DFT results

* amorphous In-Ga-Zn-O (In:Ga:Zn = 4:2:3), O atom (bonded to 1 Ga and 2 Zn; 2.71 Å from the defect) at an O vacancy holding one H (charge -1; as H on metal; the missing O was bonded to 2 In and 1 Zn; nearest metals In at 1.7 Å, In at 2.1 Å, Zn at 2.1 Å, In at 3.4 Å and In at 3.5 Å): r2SCAN (remark: not checked against measurements; a learned potential made the glass; metals trap two of the electrons, and in HSE06 such forms are almost never as stable as charge +1; without the cell's charged background, about 0.2 eV higher per unit of positive charge; with the core hole its sign may differ) initial-state O 1s binding-energy shift (relative to its element's mean in the defect-free film) -0.42 eV, initial-state O 1s binding-energy shift (relative to the same atom without the defect) -0.01 eV
* the gas-phase reaction [Zn(SH)2]2 → 2 Zn(SH)2: ωB97M-V//PBE0-D3(BJ) (remark: not checked against measurements) dissociation enthalpy at 298 K 98.4 kJ/mol, Gibbs energy of reaction at 298 K and 1 bar 46 kJ/mol, Gibbs energy of reaction at 500 K and 1 bar 9 kJ/mol, Gibbs energy of reaction at 700 K and 1 bar -28 kJ/mol
* gas-phase dissociative electron attachment e⁻ + AlMe2(OH2) → AlMe(OH2)⁻ (as loosely held pieces) + CH3: PBE0-D3(BJ)//ωB97X-D3(BJ) (remark: not checked against measurements) thermochemical threshold energy at 0 K 2.03 eV
* (Mg, Ge)-codoped w-GaN with Mg on 12.5% and Ge on 12.5% of cation sites, stress-free, one quasi-random Ga36Mg6Ge6N48 cell, single domain: HSE06 (remark: the same calculation in r2SCAN+rVV10 missed its lab check) piezoelectric constant d33 3.1 pm/V, piezoelectric constant d31 -1.5 pm/V, piezoelectric constant d15 -3.1 pm/V, piezoelectric constant d33,f of a clamped film (along c) 2.32 pm/V
* HfO2 (space group Pca21), La on Hf's site: r2SCAN Bader charge of the La atom (defect charge +1) 2.12 e, Bader charge of the La atom (defect charge -1) 2.14 e
* amorphous InGaZnO4 generated with a cooling rate of 3 K/ps, O atom (neighbours Ga at 1.82 Å (which has 4 O), Ga at 1.89 Å (4 O), In at 2.24 Å (6 O); 1.53 Å from the defect) at an O vacancy (charge +2; the missing O was bonded to 2 Ga and 1 Zn; nearest metals Ga at 1.9 Å, Ga at 2.0 Å, Zn at 2.7 Å, Zn at 2.8 Å and Zn at 3.2 Å), 1 eV broadening, energy scale calibrated to ZnO's measured peak: r2SCAN with half a core hole (remark: such values missed their lab check; a learned potential made the glass) onset of the O K-edge absorption (where the cross-section reaches 0.25 Mb) 532.42 eV, centroid of the O K-edge absorption (over 528 to 548 eV) 538.93 eV, peak energy of the O K-edge absorption (1st of 4 peaks) 534.6 eV, peak energy of the O K-edge absorption (2nd of 4 peaks) 537.0 eV, peak energy of the O K-edge absorption (3rd of 4 peaks) 539.4 eV, peak energy of the O K-edge absorption (4th of 4 peaks) 547.3 eV
* MgNiGe (space group Pnma): r2SCAN with spin–orbit coupling (remark: not checked against measurements) product ρλ of resistivity and mean free path (constant mean free path, along a) 21.6 ×10⁻¹⁶ Ω m², product ρλ of resistivity and mean free path (constant mean free path, along b) 9.93 ×10⁻¹⁶ Ω m², product ρλ of resistivity and mean free path (constant mean free path, along c) 15.2 ×10⁻¹⁶ Ω m², product ρλ of resistivity and mean free path (constant mean free path, averaged over directions) 14.1 ×10⁻¹⁶ Ω m²
* SiO2(101) (α-cristobalite, 4.9 Cl/nm²), etch step (*O)3SiCl + HF(g) + H2O(g) → (*O)3SiF + HCl(g) + H2O(g) (HF replacing Cl, with H2O as the proton's relay), 1.63 nm² cell: HSE06-D3(BJ)//r2SCAN+rVV10 (remark: r2SCAN+rVV10 missed its lab check on barriers; a higher saddle may lie on the way) activation barrier (from the adsorbed state) 0.86 eV, transition-state energy (relative to the separated reactants) 0.15 eV, reverse barrier (from the adsorbed products) 1.16 eV
* SiH3(NEt2) adsorbed on bare Ge(100), with buckled dimers (p(2×2)), coverage 0.78 per nm², intact: HSE06-D3//r2SCAN+rVV10 (remark: the same calculation in r2SCAN+rVV10 missed its lab check) adsorption energy (negative if bound) -1.54 eV
* the gas-phase addition WO2Cl2 + CH3OH → WO(CH3O)(OH)Cl2: ωB97X-D3(BJ) reaction entropy at 298 K and 1 bar -161.4 J/(mol K), zero-point contribution to the reaction enthalpy 3.7 kJ/mol
* amorphous In-Ga oxide (In:Ga = 1:5), O atom (bonded to 1 In and 2 Ga; 3.32 Å from the defect) at an O vacancy (charge +2; the missing O was bonded to 1 In and 2 Ga; nearest metals Ga at 2.0 Å, In at 2.4 Å, Ga at 2.5 Å, Ga at 3.4 Å and Ga at 3.7 Å): HSE06 on r2SCAN geometries (remark: such values missed their lab check; a learned potential made the glass; the structure isn't a minimum in HSE06; includes a lasting rearrangement of the glass) quadrupole coupling C_Q of ¹⁷O 5.29 MHz
* amorphous In-Ga-Zn-O (In:Ga:Zn = 2:1:1), O atom (bonded to 2 In, 1 Ga and 1 Zn; 2.47 Å from the defect) at interstitial H (charge -1; as a hydroxyl; nearest metals Ga at 2.4 Å, In at 2.5 Å, In at 2.6 Å, Zn at 2.7 Å and In at 3.0 Å): LAK on r2SCAN geometries (remark: such values missed their lab check; a learned potential made the glass; it may ionize in a larger cell; metals trap two of the electrons, and in HSE06 such forms are almost never as stable as charge +1) quadrupole coupling C_Q of ¹⁷O 1.96 MHz
* a-In-Ga-O (cation ratio In:Ga = 1:2), Ga atom (bonded to 5 O; 2.08 Å from the defect) at an O vacancy holding one H (charge +1; as H on metal; the missing O was bonded to 1 In and 3 Ga; nearest metals Ga at 2.1 Å, Ga at 2.1 Å, In at 2.2 Å, Ga at 2.4 Å and Ga at 3.2 Å): r2SCAN (remark: such values missed their lab check; a learned potential made the glass) quadrupole coupling C_Q of ⁷¹Ga 13.2 MHz, field-gradient asymmetry η 0.87
* cleavage of adsorbed SiH3Cl into adsorbed SiH3 and one Cl adatom on the Si-terminated (021) face of TiSi2 in the C49 structure (lattice constants ordered a < c < b): rev-vdW-DF2 (remark: not checked against measurements) reaction energy (each species adsorbed separately) -1.29 eV
* a-In-Zn-O (cation ratio In:Zn = 1:5), In atom (neighbours O at 2.07, 2.10, 2.12, 2.21 and 2.27 Å; nearest metal Zn at 2.98 Å; 4.36 Å from the defect) at interstitial H (charge 0; as H on metal; nearest metals Zn at 1.7 Å, Zn at 1.8 Å, Zn at 2.9 Å, Zn at 3.2 Å and Zn at 3.2 Å): LAK on r2SCAN geometries (remark: a learned potential made the glass; the isotropic part lacks core polarization; this form is never the stable one in HSE06) isotropic ¹¹⁵In hyperfine coupling -28.6 MHz, principal ¹¹⁵In hyperfine value (smallest in size) -26.9 MHz, principal ¹¹⁵In hyperfine value (middle in size) -28.9 MHz, principal ¹¹⁵In hyperfine value (largest in size) -29.9 MHz
* gas-phase dissociation P(OEt)3⁺ → P(OEt)2 + OEt⁺ (rearranged): ωB97M-V//ωB97X-D3(BJ) (remark: not checked against measurements) dissociation energy at 0 K 2.33 eV